The (10-11) surface of NiCu (R-3m) (8.5 Å film) was studied in r2SCAN+rVV10, where its DOS within ~0.2 eV of E_F equals 0.749 states/eV per atom, its spin polarization near E_F equals -56.47 % and its largest on-site spin moment equals 0.853 Bohr magnetons.

Ni4AgAl5 (P4/mmm) was studied in MACE-MPA-0 (machine-learned potential), where its bulk modulus K equals 138 GPa.

A neutral Bi-site vacancy (V_Bi) (next to 3 Ca and 4 Zn) in Bi₃Ca₂Zn₂ (P1̄) (28-atom supercell) was studied in DFT-PBEsol, where its DOS within ~0.4 eV of E_F equals 0.300 states/eV per atom.

Y4CS3 (I4/mmm) was studied in DFT (LDA), where its DOS within ~0.4 eV of E_F equals 0.306 states/eV per atom.

Within HSE06+D3, an isolated sheet of Hf₂Se₆Sn (P3̄1m) (3L) is found to have a calculated direct band gap of 1.299 eV.

Within r2SCAN+rVV10, AlBaCaCu (R3m) is found to have a DOS within ~0.4 eV of E_F of 0.866 states/eV per atom.

Within DFT-HSE06, a (110) slab of Cu₂F₆La (C2/m) (3.7 Å thick) is found to have a valence band maximum below the vacuum level of 4.9 eV.

The (110) surface of MoRu2Si (P4/mmm) (6.0 Å film) was studied in r2SCAN+SOC, where its DOS within ~0.2 eV of E_F equals 0.773 states/eV per atom.

Within HISS, a (010) slab of Cs₂Se₄Sn₂Sr (C2/m) (6.3 Å thick) (remark: doubtful: it includes the strain energy of another functional's geometry) is found to have a specific surface energy of 0.3 J/m².

Within DFT-r2SCAN, a substitutional Al impurity at the Si site (Al_Si) (site 1 of 3) in Co₂MoSi₃ (R3m) (1-in-12 replacement) is found to have a substitutional energy of 0.5 eV.

Within DFT-r2SCAN, a substitutional Ge impurity at the Ga site (Ge_Ga) in Ca₃Cu₇Ga₂ (C2/m) (1-in-6 replacement) is found to have a unit-cell edge length a of 9.129 Å, a lattice constant b of 5.279 Å, a lattice constant c of 8.763 Å, an average distance from the dopant site to its 6 nearest neighbors of 2.518 Å and a relative change in volume per atom of 0.223 %.

Within mBEEF, In substituting for Mg in MgCd3S4 (P3m1) (1 in 4) (remark: doubtful: it includes the strain energy of another functional's geometry) is found to have a substitutional energy of 3.0 eV.

Mn₃NiTa₂ (R3̄m) was studied in DFT-PBEsol, where its calculated E_g equals 0.0 eV.

Within DFT-HSE06, a (10-10) film of Mg5Bi (about 8 Å thick ({11-20} on the underlying hexagonal axes)) is found to have a calculated E_g of 0.0 eV.

The (010) surface of In3BiSe (P21/m) (8.9 Å film) was studied in HISS+SOC (remark: doubtful: it includes the strain energy of another functional's geometry), where its specific surface energy equals 0.2 J/m².

Within DFT-r2SCAN, a neutral In-site vacancy (V_In) in a sheet of InNbO₃ (30-atom supercell) is found to have a total spin magnetic moment of the cell of 1 Bohr magnetons.

The (11-20) surface of Na2LiCoH6 (P-3m1) (5.0 Å film) was studied in DFT-r2SCAN, where its valence band maximum below the vacuum level equals 4.4 eV.

N substituting for O (site 4 of 5) in ScAlTiO5 (Cmc21) (1 in 30) was studied in r2SCAN+rVV10, where its substitutional energy equals 5.4 eV.

A (010) slab of Pb₅S₂SeTe₂ (C2/m) (6.5 Å thick) was studied in DFT (LDA) (remark: doubtful: it includes the strain energy of another functional's geometry), where its specific surface energy equals 0.7 J/m².

InLa₄Zn₂ (R3̄m) was studied in SevenNet-0 (machine-learned potential), where its lowest ω_opt(Γ) (< 0 if imaginary) equals 39.36 cm⁻¹.

In substituting for Au in Ni2AuSn4 (R-3m) (1 in 4) was studied in DFT-r2SCAN, where its unit-cell edge length a equals 4.274 Å, its lattice constant c equals 26.62 Å, its average distance from the dopant site to its 8 nearest neighbors equals 2.905 Å and its relative change in volume per atom equals 1.818 %.

A substitutional W impurity at the In site (W_In) in β-W-type InNb₃ (1-in-8 replacement) was studied in r2SCAN+rVV10, where its substitutional energy equals -0.3 eV.

Within DFT-r2SCAN, Ge₄Hf₃Mo₂Zr (Amm2) is found to have a calculated E_g of 0.0 eV.

Within PET-OMat-S (machine-learned potential), a (010) slab of CdMgTe₃Zn (Imm2) (8.9 Å thick) is found to have a specific surface energy of 0.2 J/m².

Cr₂Ir (Fd3̄m) was studied in DFT-PBEsol, where its DOS within ~0.4 eV of E_F equals 0.812 states/eV per atom.

Within DFT-r2SCAN, Ag₂As₂CuFeO₈ (P4̄) (remark: doubtful) is found to have a calculated E_g of 0.0 eV.

Within rVV10, a substitutional Sb impurity at the S site (Sb_S) (site 2 of 2) in selenium monosulfide (P2₁2₁2₁) (1-in-16 replacement) is found to have a total spin magnetic moment of the cell of 1 Bohr magnetons and a largest on-site spin moment of 0.232 Bohr magnetons.

Within rVV10, an isolated sheet of S₂Se₂SnZr (Pmn2₁) (3L) (remark: doubtful: the gap is so narrow that the bands may be crossed or inverted) is found to have a calculated direct band gap of 0.727 eV.

A (001) slab of vanadium(III) oxyfluoride (P4₁2₁2) (4.6 Å thick) was studied in DFT-HSE06, where its largest on-site spin moment equals 1.649 Bohr magnetons.

Within vdW-DF-cx, a (112̄0) slab of Cd₄S₄TeZn (R3m) (6.2 Å thick) is found to have a calculated E_g of 1.8 eV.

Within DFT-r2SCAN, a substitutional P impurity at the Te site (P_Te) in a sheet of IScTe (1-in-12 replacement) (remark: doubtful) is found to have a work function φ of 5.8 eV.

Within DFT-PBEsol, a (010) slab of CCoLa (P2₁/c) (9.3 Å thick) is found to have a DOS within ~0.2 eV of E_F of 0.546 states/eV per atom.